CoNiAsP [P3m1, No. 156], (1+1) SL by r²SCAN -> volume 12.9 Å³/atom
Ag<sub>2</sub>CuAuPd<sub>2</sub>Sn<sub>2</sub> [Pm, No. 6], (1+1) SL by PBEsol -> volume 16.8 Å³/atom
Si<sub>3</sub>Sn [P3m1, No. 156] by r²SCAN -> volume 23.5 Å³/atom
LaYRh<sub>2</sub>As<sub>2</sub> [Imm2, No. 44], (1+1) SL by PET-OMat-S (machine-learned potential) -> volume 21.3 Å³/atom